Computed values

Compound  System  Functional  Remark  Result
TiN(001)/m-ZrO$_2$(010)/TiN(001) stack with 5.5 extra O atoms per nm²  O atom (bonded to 1 B at 1.35 Å, 1 Zr at 1.97 Å and 1 Ti at 2.13 Å; bonded to the added B; 1.7 Å into the monoclinic ZrO2(010) from the electrode's outer plane) at interstitial B (1.2 Å outside the electrode's outer plane) in a stack  r2SCAN ΔSCF  atoms' shifts narrowly missed their lab check; one small model of the interface; includes a wider rearrangement of the stack; the oxide's binding energies are probably too high  core-level O 1s binding energy (from the Fermi level, calibrated to one measured line) 531.68 eV
hydroxylated α-Al$_2$O$_3$ (0001) facet with bridge-bonded OH at a surface concentration of 15.3/nm²  O atom (in a molecule with no bond to the surface; bonded to C and Si; accepting 2 H bonds from O) of intact adsorbed SiMe3(OEt), surface concentration Γ = 0.73 nm⁻²  PBEsol ΔSCF on r2SCAN+rVV10 geometries  its lab check passed, but had no case like this  core-level O 1s binding energy (from the vacuum level of the adsorbate-free surface, calibrated to one measured line) 536.89 eV; core-level O 1s binding-energy shift (relative to the substrate's own line) 2.55 eV
clean Cu$_2$O(111)  O atom (bonded to H and C, and to Cu of the surface; donating an H bond to O) of intact adsorbed MeOH, surface concentration Γ = 0.81 nm⁻²  PBEsol ΔSCF on r2SCAN+rVV10 geometries  its lab check passed, but had no case like this; another termination may be more stable; the surface is metastable, as it has a lower form; includes a rearrangement of the slab  core-level O 1s binding energy (from the vacuum level of the adsorbate-free surface, calibrated to one measured line) 538.97 eV; core-level O 1s binding-energy shift (relative to the substrate's own line) 2.96 eV
Si(111), with one Cl on each top Si atom  O atom (bonded to 2 Si of the surface; one of 2 alike) of reacted RuO4 (split into ClO2Ru (with Cl from the slab, on Si) and 2 × O (on Si)), coverage 0.87 per nm²  PBEsol ΔSCF on r2SCAN+rVV10 geometries  its lab check passed, but had no case like this; other products may be lower  core-level O 1s binding energy (from the vacuum level of the adsorbate-free surface, calibrated to one measured line) 536.69 eV
hydroxylated m-HfO$_2$($\bar{1}$11) with 2.3 terminal OH, 2.3 bridging OH and 2.3 H$_2$O per nm²  surface O atom (bonded to 3 Hf, and to Ta of the adsorbate; 1.2 Å below the adsorbate-free surface's top heavy atom) beside the adsorbed product of the step O-H* + Ta(NMe2)5 → O-Ta(NMe2)4* + HNMe2, surface concentration Γ = 0.76 nm⁻²  PBEsol ΔSCF on r2SCAN+rVV10 geometries  its lab check passed, but had no case like this; the product may have lower forms  core-level O 1s binding energy (from the vacuum level of the adsorbate-free surface, calibrated to one measured line) 534.88 eV; core-level O 1s binding-energy shift (relative to the substrate's own line) 0.00 eV
bare Cu(111)  O atom (bonded to 3 Cu of the surface) of the adsorbed product of the step OH* → O* + H* (earlier: OH is adsorbed alone), coverage 1.14 per nm²  PBEsol ΔSCF on r2SCAN+rVV10 geometries  the product may have lower forms  core-level O 1s binding energy (from the Fermi level, calibrated to one measured line) 529.00 eV
hydroxylated wurtzite ZnO(0001) (5.6 bridging OH/nm²)  surface O atom (bonded to H and Zn, and to Zr of the adsorbate; donating an H bond to O; 0.6 Å above the adsorbate-free surface's top heavy atom) beside the adsorbed product of the step O-H* + ZrCp(NMe2)3 → O-Zr(C5H5)(NMe2)2* + HNMe2, surface concentration Γ = 0.92 nm⁻²  PBEsol ΔSCF on r2SCAN+rVV10 geometries  its lab check passed, but had no case like this; the slab has an unscreened polarization field; the slab's own field lowers the top's lines by roughly 0.2 eV against the substrate's; the product may have lower forms  core-level O 1s binding energy (from the vacuum level of the adsorbate-free surface, calibrated to one measured line) 533.87 eV; core-level O 1s binding-energy shift (relative to the substrate's own line) 0.34 eV
TiO$_2$(001) (anatase, hydroxylated, terminal OH at 4.7 nm⁻²)  surface O atom (bonded to Ti, and to Si of the adsorbate; accepting an H bond from O; 0.1 Å above the adsorbate-free surface's top heavy atom) beside the adsorbed product of the step O-H* + SiH(NMe2)3 → O-SiH(NMe2)2* + HNMe2, surface concentration Γ = 0.78 nm⁻²  r2SCAN ΔSCF on r2SCAN+rVV10 geometries  its lab check passed, but had no case like this; the real surface's full reconstruction is left out; the product may have lower forms  core-level O 1s binding energy (from the vacuum level of the adsorbate-free surface, calibrated to one measured line) 536.63 eV; core-level O 1s binding-energy shift (relative to the substrate's own line) 0.98 eV; initial-state part of the O 1s shift (relative to the substrate's own line) 0.04 eV; final-state (screening) part of the O 1s shift (relative to the substrate's own line) 0.94 eV
a-HfO$_2$ and a-SiO$_2$ between two TiN(001) electrodes (+1.7 O/nm²)  O atom (bonded to 2 Si at 1.61 to 1.65 Å with an angle of 144°; 2.7 Å from the defect's centre; 4.7 Å into the amorphous SiO2 from the electrode's outer plane) at N on O's site (2.1 Å into the amorphous SiO2 from the electrode's outer plane) in a stack  PBEsol ΔSCF on r2SCAN geometries  atoms' shifts narrowly missed their lab check; one small model of the interface; the stack has a lower, rebuilt form; the oxide's binding energies are probably too high  core-level O 1s binding energy (from the Fermi level, calibrated to one measured line) 532.09 eV
am-InGaZnO$_4$ with a surface OH concentration of 6.9 per nm²  surface O atom (bonded to Ga and In, and to Sn of the adsorbate; 0.4 Å below the adsorbate-free surface's top heavy atom) beside the adsorbed product of the step O-Sn(iPr)(NMe2)2* + H2O → O-Sn(iPr)(NMe2)(OH)* + HNMe2 (earlier: Sn(iPr)(NMe2)3 binds at O-H and loses NMe2 as HNMe2), surface concentration Γ = 0.86 nm⁻²  r2SCAN ΔSCF on r2SCAN+rVV10 geometries  its lab check passed, but had no case like this; one small patch, and a learned potential made the glass; the surface is metastable, as it has a lower form; the product may have lower forms  core-level O 1s binding energy (from the vacuum level of the adsorbate-free surface, calibrated to one measured line) 534.86 eV; core-level O 1s binding-energy shift (relative to the substrate's own line) 0.31 eV; initial-state part of the O 1s shift (relative to the substrate's own line) 0.09 eV; final-state (screening) part of the O 1s shift (relative to the substrate's own line) 0.22 eV
bare AlN(10-10)  O atom (in C6O5W; bonded to C; 5.1 Å above the adsorbate-free surface's top heavy atom) of reacted W(CO)6 (split into C6O5W (on Al and N) and O (on Al)), coverage 1.08 per nm²  r2SCAN ΔSCF on r2SCAN+rVV10 geometries  its lab check passed, but had no case like this; other products may be lower; less sure, as electrons probably drifted into a level that the hole pulls down  core-level O 1s binding energy (from the vacuum level of the adsorbate-free surface, calibrated to one measured line) 538.73 eV
TaN(001)/amorphous Al$_2$O$_3$/TaN(001)  O atom (bonded to 4 Al at 1.78 to 2.16 Å; 5.2 Å into the amorphous Al2O3 from the electrode's outer plane) in a stack  r2SCAN ΔSCF  atoms' shifts narrowly missed their lab check; one small model of the interface; the stack has a lower, rebuilt form; the oxide's binding energies are probably too high  core-level O 1s binding energy (from the Fermi level, calibrated to one measured line) 533.27 eV
α-quartz SiO2(0001) with 9.7 F per nm²  O atom (bonded to H and C, and to Si of the surface; donating an H bond to F) of intact adsorbed MeOH, surface concentration Γ = 0.70 nm⁻²  HSE06 ΔSCF on r2SCAN+rVV10 geometries  its lab check passed, but had no case like this  core-level O 1s binding energy (from the vacuum level of the adsorbate-free surface, calibrated to one measured line) 540.26 eV; core-level O 1s binding-energy shift (relative to the substrate's own line) 1.26 eV
hydroxylated bixbyite In2O3(111), with 3.4 bridging OH per nm²  surface O atom (bonded to 3 In, and to In of the adsorbate; 0.4 Å below the adsorbate-free surface's top heavy atom) beside the adsorbed product of the step O-InMe2* + H2O2 → O-InMe(OMe)* + H2O (earlier: InMe3 binds at O-H and loses Me as CH4), coverage 0.56 per nm²  r2SCAN ΔSCF on r2SCAN+rVV10 geometries  its lab check passed, but had no case like this; the product may have lower forms  core-level O 1s binding energy (from the vacuum level of the adsorbate-free surface, calibrated to one measured line) 534.22 eV; core-level O 1s binding-energy shift (relative to the substrate's own line) 0.35 eV; initial-state part of the O 1s shift (relative to the substrate's own line) 0.23 eV; final-state (screening) part of the O 1s shift (relative to the substrate's own line) 0.12 eV
Ge(100)-(2×1), with one OH and one H on each dimer, and every OH on the same side of the row  surface O atom (bonded to Ge, and to Ta of the adsorbate; level with the adsorbate-free surface's top heavy atom) beside the adsorbed product of the step O-H* + Ta(NMe2)5 → O-Ta(NMe2)4* + HNMe2, coverage 0.78 per nm²  HSE06 ΔSCF on r2SCAN+rVV10 geometries  its lab check passed, but had no case like this; the product may have lower forms  core-level O 1s binding energy (from the vacuum level of the adsorbate-free surface, calibrated to one measured line) 534.35 eV
distorted form of the adsorbate-free c-TaN(100) surface  O atom (bonded to 2 O) of intact adsorbed O3, surface concentration Γ = 0.65 nm⁻²  RPBE ΔSCF on r2SCAN+rVV10 geometries  its lab check passed, but had no case like this; the thin slab distorts; the surface is metastable, as it has a lower form; the slab is probably too thin, so it may be 0.4 eV off; at best metastable, as a reacted form is lower  core-level O 1s binding energy (from the Fermi level, calibrated to one measured line) 532.40 eV